- hexagonal titanium (Ti) (space group P6₃/mmc), Ru on Ti's site at the top of the slip by 1/3[-12-10] on (10-10): r2SCAN (remark: this method probably overstates the magnetism) nearest-neighbor distance of Ru on the site nearest the fault plane 2.409 Å, shortest interatomic distance to Ru at a site far from the fault 2.513 Å